| formula | system | method | min. d(Fe–Fe), intracluster [angstrom] | shortest adsorbate–W(surface) distance [angstrom] | Σq_Bader over the cluster atoms [e] | m_s of the cluster (Hirshfeld, net) [μB] | cluster–substrate binding energy excluding the relaxation of the detached cluster (positive = bound) [eV] |
|---|---|---|---|---|---|---|---|
| 4-atom Fe nucleus on a W(110) substrate | lowest-energy 2D structure, lying flat | r2SCAN+rVV10 | 2.51 | 2.43 | -0.07 | 12.0 | 12.70 |